{"formula": "FeCo7", "sg": "P4/mmm", "xc": "r²SCAN", "lightness (L*)": 84, "CIELAB red-green coordinate a*": -2, "b*": 9, "CIE 1976 a,b chroma": 9}
{"formula": "La4BiSe2S", "sg": "Imma", "xc": "r2SCAN+rVV10", "lightness (L*)": 56, "CIELAB red-green coordinate a*": -7, "b*": -6, "CIE 1976 a,b chroma": 9}
{"formula": "Mg2Rh5GaSi2", "sg": "P4/mbm", "xc": "r²SCAN", "lightness (L*)": 77, "CIELAB red-green coordinate a*": 1, "b*": 8, "CIE 1976 a,b chroma": 8}
{"formula": "Ti2Ta3W2", "sg": "C2/m", "xc": "r²SCAN", "lightness (L*)": 77, "CIELAB red-green coordinate a*": 2, "b*": 3, "CIE 1976 a,b chroma": 4}
{"formula": "ScPdZnIn", "sg": "F-43m", "xc": "r²SCAN", "lightness (L*)": 75, "CIELAB red-green coordinate a*": 5, "b*": 14, "CIE 1976 a,b chroma": 15}
{"formula": "LaNiAs2", "sg": "I-4m2", "xc": "r²SCAN", "lightness (L*)": 74, "CIELAB red-green coordinate a*": -5, "b*": 7, "CIE 1976 a,b chroma": 8}
{"formula": "ordered Hf0.5Zr0.5Rh", "sg": "Cmcm", "xc": "r²SCAN", "lightness (L*)": 75, "CIELAB red-green coordinate a*": 0.00, "b*": 7, "CIE 1976 a,b chroma": 7}
{"formula": "YCo6Sn6", "sg": "P6/mmm", "xc": "r²SCAN", "lightness (L*)": 76, "CIELAB red-green coordinate a*": -1, "b*": 3, "CIE 1976 a,b chroma": 3}